First-principles data

HSE06 ΔSCF on r2SCAN+rVV10 geometries predicts that a surface O atom (bonded to H and Zn, and to B of the adsorbate; 0.7 Å above the adsorbate-free surface's top heavy atom) beside reacted BCl3 (split into BCl (on O) and 2 × Cl (on Zn)) on (0001) face of wurtzite-structure ZnO after hydroxylation, carrying 5.6 OH bridges per nm² (surface coverage 0.92 nm⁻²) (remark: its lab check passed, but had no case like this; the slab has an unscreened polarization field; the slab's own field lowers the top's lines by roughly 0.2 eV against the substrate's; other products may be lower) has a BE(O 1s) relative to E_vac of the surface prior to adsorption (single-line experimental calibration) of 536.87 eV and an O 1s binding energy shift relative to the substrate peak of 3.76 eV.

harmonic transition-state theory on rev-vdW-DF2 predicts that the surface reaction CH2CNH_ads → CH2CN_ads + H_ads on single-crystal Cu(111) (remark: this method missed its lab check on barriers) has a log10 k_fwd (s⁻¹) at 200 °C of 7.8, a log10 k_fwd (s⁻¹) at 300 °C of 9.0, a log10 k_fwd (s⁻¹) at 400 °C of 9.9, a log10 of the reverse rate constant in s⁻¹ at 300 °C, per site at unit coverages of 6.5 and a log₁₀ of the surface reaction probability per collision from the gas phase at 300 °C of -2.5.

r2SCAN meta-GGA predicts that the Σ13 (320)[001] symmetric tilt grain boundary in L12 Al3Sc (remark: not checked against measurements; a lower structure may exist; the cut leaves faces that lie above the crystal's plain ones) has a work of separation of 2.60 J/m2.

r2SCAN meta-GGA predicts that the jump of one host Al atom into a neighboring Al vacancy in Al2Sc [Fd-3m] (2.67 Å jump with fractional vector 0, 0.25, 0.25) (remark: not checked against measurements) has an activation barrier for the jump of 0.62 eV.

HISS gives the C_Si defect near the polar-face SiO2/4H-SiC interface (0.8 Å into the 4H-SiC from interface 1, the Si face, (0001), of 4H-SiC against SiO2, at a site bonded to 3 C + 1 O, Fermi level at the VBM of 4H-SiC, against graphite and Si) (remark: one site in one model; not converged with the cell's size; not checked against measurements) a formation energy (q = -2) of 12.10 eV.

r2SCAN-D4//PBE0-D3(BJ) gives the gas-phase reaction SiH3(StBu) → SiH2 + tBuSH (remark: not checked against measurements; the saddle lies below the separated products) a HTS − H_reactants at 298 K, single step of 235.0 kJ mol⁻¹.

HSE06 hybrid DFT predicts that oxygen vacancy with 2 incorporated hydrogen atoms near the interface of amorphous HfO2 on amorphous InGa3Zn2O8 (0.1 Å deep in a-HfO2, measured from interface 2) (remark: one site in one model; the passivant doesn't stay bonded at the defect) has a total spin magnetization in charge state +4 of 0.00 Bohr magnetons.

r2SCAN-D4//ωB97X-D3(BJ) gives the fragmentation of NiH into nickel and hydrogen atoms in the vapor phase (remark: not checked against measurements; the double hybrid and the other functionals disagree; an electronic state is unsure) a BDE(0 K) of 2.80 eV.

r2SCAN on HSE06 geometries gives the Ga-H pair (Ga_Si–H_i) in alpha-quartz SiO2 (charge -1, spin 1/2, about C1 symmetry, nucleus: O with 1 Si at 1.57 Å and 1 Ga at 1.82 Å, 1.82 Å from the atom with the most spin) (remark: this charge is never the stable one) a ¹⁷O NQCC of -4.57 MHz and a Voronoi spin population of the atom of 0.073 electrons.

HSE06 on r2SCAN+rVV10 geometries predicts that ytterbium-doped GaN, rocksalt phase, doping level 4.17% of cation sites (stress-free, Ga46Yb2N48 SQS supercell, one configuration) (remark: not checked against measurements; 4f levels left out) has a valence band offset relative to the wurtzite phase (anion-aligned) of 0.27 eV and a CBM offset from the wurtzite phase with alignment at the anions of -1.19 eV.

r2SCAN+rVV10//rev-vdW-DF2 gives the reaction CHCHC* → CHC* + CH* on Rh(111) precovered with 4.0 I per nm² (1.01 nm² cell) (remark: not checked against measurements; the slab's lower magnetic state isn't used) a reaction energy at infinite separation of the adsorbed species of 0.28 eV.

ωB97X-D3(BJ) predicts that gaseous AsFCl2⁺ (doublet, cation of: dichlorofluoroarsine) has a harmonic frequency ω_1 (of 6 modes, lowest first) of 151 1/cm, a harmonic frequency ω_2 (of 6 modes, lowest first) of 215 1/cm, a harmonic frequency ω_3 (of 6 modes, lowest first) of 222 1/cm, a harmonic frequency ω_4 (of 6 modes, lowest first) of 462 1/cm, a harmonic frequency ω_5 (of 6 modes, lowest first) of 506 1/cm and a harmonic frequency ω_6 (of 6 modes, lowest first) of 793 1/cm.

LC-ωPBE-D3(BJ)/SMD//B3LYP-D4 predicts that the reaction of the SnO2 model cluster Sn(OH)3-OSn(OH)3 with HF2⁻ and NH4⁺ in water that breaks the Sn–O bond (route starting with metal binding of the new group, in 1 M pre-associated etchant with 3 extra explicit solvent waters) (remark: this method missed its lab check; the metal has fewer neighbors than in many solids, so may react far more easily than its film; the metal may hold too few waters; ωB97M-V's barriers on metals are below measured ones; forms with a further bridge, which can be much lower, were left out) has a maximum Gibbs energy rise from the reactants or any minimum to a later transition state at 25 °C of 54.4 kJ mol⁻¹ and a log10 of the Eyring rate constant per bond (s⁻¹) at 25 °C and 1 M preassociated etchant of 3.3.

rev-vdW-DF2//r2SCAN+rVV10 predicts that the reaction Hf(NMe2)4 → Hf(NMe2)3* + NMe2* (Hf(NMe2)4 = tetrakis(dimethylamido)hafnium) at a full inhibitor layer of acetylacetone (enol) (bound by Hacac → C5H7O2* + ½ H2; 2.5 per nm²), less one molecule per cell, on Ru (0001), bare (A = 1.57 nm² per cell) (remark: not checked against measurements; other bonds change too; the inhibitors move aside, over an unknown barrier) has a reaction energy to the adsorbed products, relative to the separated reactants of 0.37 eV.

B3LYP-D4/C-PCM with no outer waters predicts that aqueous [MoO3(C2H4NO2)(OH)]²⁻ (distorted trigonal bipyramidal, singlet, ligand bound by 1 amine N; ligand, in any protonation state: glycinate) has an oxygen–hydrogen bond length for the most positive hydrogen of 0.999 Å, a ZPE of 241.3 kJ mol⁻¹ and a CN_Mo of 5.

transition-state theory on r2SCAN+rVV10 predicts that the reaction [C4H9S]* + MoO2Cl2 → Cl* + [C4H9S]MoO2Cl at a full inhibitor layer of butanethiol (bound by BuSH → C4H9S* + ½ H2; 5.4 per nm²), less one molecule per cell, on bare Pt(111) (1.67 nm² cell, gas at 10 Pa) (remark: not checked against measurements; from a constrained structure, not a true saddle; the products lie above the transition state; the top may be a constrained point on the way into the layer; with estimated vibrations) has a log10 of the reactive sticking probability at 400 °C of -8.3.

LAK on r2SCAN geometries gives an O atom (bonded to 1 In and 2 Ga; 3.21 Å from the defect) at interstitial H (charge -1; as H on metal; nearest metals In at 1.9 Å, Zn at 1.9 Å, Zn at 2.5 Å, In at 3.2 Å and In at 3.3 Å) in a-InGaZnO4 model prepared by cooling at 3 K/ps (remark: such values missed their lab check; a learned potential made the glass; usually not the lowest form at this charge; includes a lasting rearrangement of the glass) a C_Q (e²qQ/h) of ¹⁷O of 1.96 MHz.

transition-state theory on ωB97M-V//PBE0-D3(BJ) predicts that the gas-phase reaction MoHBr4 → MoBr3 + HBr (remark: not checked against measurements; unsure, as CCSD(T) disagrees; spin-contaminated; the products need a change of spin) has a log10 of the first-order rate coefficient at the high-pressure limit, in s⁻¹, at 200 °C of 4.6, a log10 of the first-order rate coefficient at the high-pressure limit, in s⁻¹, at 300 °C of 6.3 and a log10 of the first-order rate coefficient at the high-pressure limit, in s⁻¹, at 400 °C of 7.4.

r2SCAN meta-GGA predicts that an O atom (bonded to 1 In and 2 Ga; 2.59 Å from the defect) at an O vacancy holding two H (charge 0; as two H on metals; the missing O was bonded to 4 Ga; nearest metals Ga at 1.6 Å, Ga at 2.1 Å, Ga at 2.3 Å, Ga at 2.3 Å and Ga at 3.2 Å) in a-In-Ga-O (cation ratio In:Ga = 1:2) (remark: not checked against measurements; a learned potential made the glass; with the core hole its sign may differ) has an O 1s binding energy shift in the initial-state approximation, relative to the O mean in the pristine film of 0.07 eV and a defect-induced initial-state shift in the O 1s binding energy of the same atom of -0.32 eV.

RPBE ΔSCF on r2SCAN+rVV10 geometries predicts that a surface W atom (bonded to 10 W, and to O of the adsorbate; level with the adsorbate-free surface's top heavy atom; one of 3 alike) beside the adsorbed product of the step MoO2Cl2 → MoOCl2* + O* on bare (110)-oriented tungsten surface (surface coverage 0.88 nm⁻²) (remark: its lab check passed, but had no case like this; the product may have lower forms) has a binding energy of the W 4f7/2 photoemission line (zero at the Fermi level, calibrated using one measured line) of 31.42 eV and a W 4f7/2 binding energy shift relative to the substrate peak of 0.03 eV.

HSE06 on r2SCAN geometries (VASP) predicts that Tl on In's site at the coherent twin boundary on (111) in InP [F-43m] (rotational twin, q = 0, referenced to the corresponding bulk site) (remark: not checked against measurements) has a site energy at 1.3 Å from the fault center toward the anion face (hexagonal stacking) of -0.001 eV and a segregation energy in a cubic-stacked layer 2.1 Å from the fault centre towards the cation face of 0.009 eV.

r2SCAN+rVV10 predicts that rock-salt MgO with 4 Be for Mg in 16 formula units (one quasi-random cell, (001) film at +2% biaxial strain, space group P1) (remark: not checked against measurements) has a fraction of O character at the top of the valence band of 0.97, a CBM O fraction of 0.51, a CBM Mg fraction of 0.34 and a CBM Be fraction of 0.15.

r2SCAN on HSE06 geometries predicts that Zr-site Si (Si_Zr) in monoclinic ZrO2 (charge -1, spin 1/2, about C1 symmetry, nucleus: Zr with 7 O at 2.04 to 2.28 Å, 3.46 Å from the atom with the most spin) (remark: the isotropic part lacks core polarization; in a test radical the isotropic part was over 25% off the all-electron value) has a ⁹¹Zr anisotropic hyperfine coupling constant b (A∥ = a + 2b) of -1.09 MHz.

scalar-relativistic MP2 gives an isolated pair of neutral Ca and Lu atoms (lowest electronic state found, relative to the separate atoms) (remark: not checked against measurements) an interatomic potential at 1.6 Å of 14.01 eV, an interatomic potential at 1.8 Å of 7.520 eV, an interatomic potential at 2 Å of 4.219 eV, an interatomic potential at 2.6 Å of 1.221 eV and an interatomic potential at 2.8 Å of 0.840 eV.

r2SCAN meta-GGA predicts that polar orthorhombic (Pca21) ZrO2 with Sn on 3.12% of the cation sites and uncompensated vacancies on 1.56% of the O sites (stress-free, one quasi-random Zr31SnO63 cell, uniform polarization reversal with the polar and spacer layers swapping roles) (remark: not checked against measurements) has a transition-state energy for polarization switching, relative to the initial polar state of 45.4 meV per formula unit, an energy of the polarization-reversed state with respect to the starting state, for a fixed dopant arrangement of 20.1 meV per formula unit and a spontaneous polarisation along c, taken as half the switched charge of 48.5 μC/cm².

HSE06 on r2SCAN geometries gives a Zn atom (bonded to 4 O; 3.41 Å from the defect) at an O vacancy holding one H (charge +1; as H on metal; the missing O was bonded to 2 In and 2 Zn; nearest metals Zn at 1.9 Å, In at 2.1 Å, In at 2.9 Å, Zn at 3.1 Å and Ga at 3.1 Å) in amorphous 3:1:2 indium-gallium-zinc oxide (remark: such values missed their lab check; a learned potential made the glass) a ⁶⁷Zn C_Q of 17.0 MHz.

HSE06 on r2SCAN+rVV10 geometries gives antipolar orthorhombic Pbca Hf0.5Zr0.5O2 with a lutetium cation fraction of 6.25% and a compensating oxygen-vacancy concentration of 1.56% of O sites (stress-free, Hf15Zr15Lu2O63 SQS supercell, one configuration) (remark: not checked against measurements) a highest occupied state relative to that of the ferroelectric Pca2_1 phase (anion alignment) of -0.10 eV and a conduction-band offset relative to the polar Pca21 phase (anion-aligned) of 0.02 eV.

B2GP-PLYP-D3(BJ)//ωB97X-D3(BJ) predicts that the gas-phase dissociation nacnac → CH3NCCHC(CH3)NCH3 + CH3 (parent molecule: the neutral radical of the N,N'-dimethyl-2,4-pentanediiminato ligand) (remark: not checked against measurements; spin-contaminated) has a BDE(0 K) of 1.46 eV.

r2SCAN+rVV10 on rescaled rev-vdW-DF2 geometries predicts that a single O_Si defect 1.5 Å beneath the Si-terminated CoSi2(111) surface (remark: the same calculation in rev-vdW-DF2 missed its lab check on pure metals; the thin clean slab is slightly more stable with its upper planes slid; metastable, as the impurity lies over 1 eV lower away from the site) has a reaction energy for substituting O for Si, consuming H2O(g) and releasing H2(g) and Si(s) of 3.98 eV.

r2SCAN meta-GGA gives the O-P pair (O_C–P_Si) in 4H-SiC (lowest-energy structure taken separately for each charge) (remark: not checked against measurements) a lowest principal value of the force dipole tensor at defect charge q = +1, Fermi level at the top of the valence band (positive when it dilates the crystal) of -9.4 eV, an intermediate principal double-force moment of the defect (elastic dipole, positive = expansive), charge +1, Fermi level at the top of the valence band of -3.9 eV and a largest principal value of the elastic dipole tensor in charge state +1 with the Fermi level at the VBM (positive for lattice expansion) of 17.0 eV.

r2SCAN meta-GGA predicts that a free-standing 1.75 nm thick (0001) film of MoP [P-6m2] (11 atomic layers, Mo-terminated on both sides, ordered O adlayer of 5.5 atoms/nm² on the top surface) has a Fermi-level DOS normalized per conductor atom of 0.421 states/(eV atom).

transition-state theory on r2SCAN+rVV10 (no better than guessing on published processes) predicts that the initial uptake of bis(tert-butylimido)bis(dimethylamido)molybdenum after the inhibitor butanal (100 Pa; a layer with a one-molecule gap in each cell wherever it stays) on uncovered TiN(100) compared with amorphous Al2O3 having an OH density of 7.2 nm⁻² (P_prec = 10 Pa) (remark: this method missed its lab check on sticking probabilities; first steps on ideal surfaces, not a film's selectivity; one patch of a glass that a learned potential made; the slab has a lower form; this approach missed its lab check on selectivity; uptake on Al2O3 is rough; uptake on TiN(100) is rough) has a log10(rate on TiN(100) / rate on Al2O3) at 150 °C of -27.3.